Simulation summary

Calculations on Na on Mg's site in MgO (Fm-3m) (charge 0, spin 1/2, about Cs symmetry, nucleus: O with 5 Mg at 2.02 to 2.12 Å and 1 Na at 2.21 Å, 3.09 Å from the atom with the most spin, mean of 2 alike) with HSE06 (remark: HSE06, which gave the structure, may spread the hole too far; its structure isn't quite that of the measured centre) yield a ¹⁷O A_iso of -2.29 MHz, an electron–nuclear dipolar coupling constant T for ¹⁷O (A∥ = A_iso + 2T) of -6.54 MHz, a ¹⁷O CQ of 1.36 MHz, an EFG asymmetry parameter η of 0.80, a ∫(ρ↑ − ρ↓) dV over the atom's Voronoi cell of 0.039 electrons and a net s-electron spin within the atom's projector augmented-wave sphere of 0.001 electrons.
With HSE06, we obtain for hafnium-site tantalum in HZO (Pc) (polar orthorhombic phase, Hf and Zr in alternate (001) planes, charge -2, spin 1/2, about C1 symmetry, nucleus: O with 1 Hf at 2.06 Å, 2 Zr at 2.07 to 2.51 Å and 1 Ta at 2.10 Å, 2.1 Å from the atom with the most spin) (remark: this charge is never the stable one) a ¹⁷O A_iso of 0.09 MHz, an electron–nuclear dipolar coupling constant T for ¹⁷O (A∥ = A_iso + 2T) of -4.54 MHz, a ¹⁷O CQ of -1.32 MHz, an EFG asymmetry parameter η of 0.67, a ∫(ρ↑ − ρ↓) dV over the atom's Voronoi cell of 0.052 electrons and a p-orbital spin population in the atom's PAW sphere of 0.010 electrons.
With PBEsol on HSE06 geometries, we obtain for C on Al's site next to Zr on Al's site in alpha-Al2O3 (R-3c) (charge -1, spin 1/2, about C1 symmetry, nucleus: O with 1 C at 1.28 Å and 3 Al at 1.90 to 2.23 Å, 1.28 Å from the atom with the most spin) (remark: this charge is never the stable one) a ¹⁷O A_iso of -2.15 MHz, an electron–nuclear dipolar coupling constant T for ¹⁷O (A∥ = A_iso + 2T) of -14.8 MHz and a ∫(ρ↑ − ρ↓) dV over the atom's Voronoi cell of 0.081 electrons.
Calculations on a defect pair of zirconium-site yttrium and zirconium-site niobium in monoclinic zirconia (charge -1, spin 1/2, about C1 symmetry, nucleus: O with 1 Zr at 2.01 Å, 1 Nb at 2.03 Å and 1 Y at 2.29 Å, 2.03 Å from the atom with the most spin) with PBEsol on HSE06 geometries yield a ¹⁷O A_iso of 4.53 MHz, an electron–nuclear dipolar coupling constant T for ¹⁷O (A∥ = A_iso + 2T) of -3.36 MHz, a ¹⁷O CQ of -1.48 MHz and a ∫(ρ↑ − ρ↓) dV over the atom's Voronoi cell of 0.036 electrons.
Calculations on Pt on Ti's site in rutile TiO2 (P42/mnm) (charge +1, spin 1/2, about C1 symmetry, nucleus: O with 1 Pt at 1.97 Å and 2 Ti at 1.98 Å, 2.76 Å from the atom with the most spin) with DD-PBE0 on HSE06 geometries yield a ¹⁷O A_iso of -0.74 MHz, an electron–nuclear dipolar coupling constant T for ¹⁷O (A∥ = A_iso + 2T) of -5.28 MHz, a ¹⁷O CQ of -6.79 MHz and a ∫(ρ↑ − ρ↓) dV over the atom's Voronoi cell of 0.031 electrons.
Calculations on a defect pair of an oxygen interstitial and lanthanum-site germanium in hexagonal lanthanum oxide (charge +2, spin 1/2, about C1 symmetry, nucleus: O with 1 O at 1.32 Å and 5 La at 2.61 to 3.20 Å, 1.32 Å from the atom with the most spin) with DD-PBE0 on HSE06 geometries yield a ¹⁷O A_iso of -31.2 MHz, an electron–nuclear dipolar coupling constant T for ¹⁷O (A∥ = A_iso + 2T) of -65.4 MHz, a ¹⁷O CQ of -14.1 MHz and a ∫(ρ↑ − ρ↓) dV over the atom's Voronoi cell of 0.363 electrons.
Calculations on germanium-site iron in rutile germanium dioxide (P42/mnm) (charge 0, spin 1, about D2h symmetry, nucleus: O with 3 Ge at 1.87 to 1.91 Å, 3.45 Å from the atom with the most spin, mean of 4 alike) with PBEsol on HSE06 geometries yield a ¹⁷O A_iso of -1.40 MHz, an electron–nuclear dipolar coupling constant T for ¹⁷O (A∥ = A_iso + 2T) of -0.42 MHz, a ¹⁷O CQ of 7.72 MHz and a ∫(ρ↑ − ρ↓) dV over the atom's Voronoi cell of 0.004 electrons.
With HSE06, we obtain for silicon-site phosphorus in zircon-type ZrSiO4 (charge 0, spin 1/2, about Cs symmetry, nucleus: O with 1 Si at 1.61 Å and 2 Zr at 2.19 to 2.21 Å, 2.21 Å from the atom with the most spin, mean of 2 alike) (remark: this charge is never the stable one) a ¹⁷O A_iso of 6.21 MHz, an electron–nuclear dipolar coupling constant T for ¹⁷O (A∥ = A_iso + 2T) of -1.75 MHz, a ∫(ρ↑ − ρ↓) dV over the atom's Voronoi cell of 0.041 electrons, a net s-electron spin within the atom's projector augmented-wave sphere of -0.001 electrons and a p-orbital spin population in the atom's PAW sphere of 0.001 electrons.
With DD-PBE0 on HSE06 geometries, we obtain for a defect pair of gallium-site magnesium and oxygen-site chlorine in β-gallium oxide (C2/m) (charge +1, spin 1/2, on the O site with 3 Ga at a mean 1.91 Å and the Ga site with 6 O at a mean 2.00 Å, about C1 symmetry, nucleus: O with 2 Ga at 1.92 to 2.09 Å and 1 Mg at 2.17 Å, with the most spin) a ¹⁷O A_iso of -53.8 MHz, an electron–nuclear dipolar coupling constant T for ¹⁷O (A∥ = A_iso + 2T) of -131 MHz, a ¹⁷O CQ of -14.2 MHz and a ∫(ρ↑ − ρ↓) dV over the atom's Voronoi cell of 0.887 electrons.
With DD-PBE0 on HSE06 geometries, we obtain for Tc on Zn's site in wurtzite ZnO (P63mc) (charge +2, spin 1/2, about Cs symmetry, nucleus: O with 1 Tc at 1.84 Å and 3 Zn at 2.08 to 2.19 Å, 1.84 Å from the atom with the most spin) (remark: the ground state is unsure) a ¹⁷O A_iso of -4.92 MHz, an electron–nuclear dipolar coupling constant T for ¹⁷O (A∥ = A_iso + 2T) of -15.4 MHz, a ¹⁷O CQ of 3.19 MHz and a ∫(ρ↑ − ρ↓) dV over the atom's Voronoi cell of 0.087 electrons.
Calculations on a defect pair of hafnium-site titanium and hafnium-site silicon in m-hafnium oxide (charge +1, spin 1/2, about C1 symmetry, nucleus: O with 3 Hf at 2.07 to 2.18 Å and 1 O at 2.16 Å, 2.16 Å from the atom with the most spin) with r2SCAN on HSE06 geometries (remark: a lower, rearranged state exists; in a test radical the isotropic part was over 25% off the all-electron value) yield a ¹⁷O A_iso of -94.0 MHz and an electron–nuclear dipolar coupling constant T for ¹⁷O (A∥ = A_iso + 2T) of -75.0 MHz.
With DD-PBE0 on HSE06 geometries, we obtain for gallium-site gold in IGZO (P2/m) (Ga and Zn ordered in rows, charge -1, spin 1/2, about Cs symmetry, nucleus: O with 1 Ga at 1.91 Å, 2 Zn at 2.03 Å and 1 Au at 2.14 Å, 2.14 Å from the atom with the most spin) a ¹⁷O A_iso of -51.9 MHz, an electron–nuclear dipolar coupling constant T for ¹⁷O (A∥ = A_iso + 2T) of -19.1 MHz, a ¹⁷O CQ of -2.00 MHz and a ∫(ρ↑ − ρ↓) dV over the atom's Voronoi cell of 0.112 electrons.